Within r2SCAN, against HSE06's band edges, a Co atom occupying a Ga lattice site (CoGa) in gallium(III) nitride (GaN) is found to have a position of the defect's donor level below E_CBM of 2.53 eV, an acceptor charge transition level referenced to the VBM of 1.87 eV and a depth of the deepest CTL from the closest band edge of 1.33 eV.
An In atom occupying a Cd lattice site (InCd) in CdZn₃Se₄ (space group P4̄3m) was studied in a hydrogen-like model (on r2SCAN's band mass) (remark: a hydrogen-like estimate), where its position of the defect's donor level below E_CBM equals 0.02 eV and its depth of the deepest CTL from the closest band edge equals 0.02 eV.
A Mn atom occupying an Al lattice site (MnAl) in aluminum nitride (AlN) was studied in r2SCAN, against HSE06's band edges, where its position of the defect's donor level below E_CBM equals 3.74 eV and its acceptor charge transition level referenced to the VBM equals 2.72 eV.
A Sn atom occupying a Ga lattice site (SnGa) in beta-gallium(III) oxide was studied in a hydrogen-like model (on r2SCAN's band mass) (remark: a hydrogen-like estimate), where its position of the defect's donor level below E_CBM equals 0.03 eV and its depth of the deepest CTL from the closest band edge equals 0.03 eV.
The S interstitial (Sᵢ) in indium(III) phosphide (InP) was studied in r2SCAN, against HSE06's band edges, where its position of the defect's donor level below E_CBM equals 1.25 eV and its depth of the deepest CTL from the closest band edge equals 0.10 eV.
Within r2SCAN+rVV10, against HSE06's band edges, the Ar interstitial (Arᵢ) in β-vanadium(V) oxide is found to have a position of the defect's donor level below E_CBM of 1.36 eV and a depth of the deepest CTL from the closest band edge of 1.36 eV.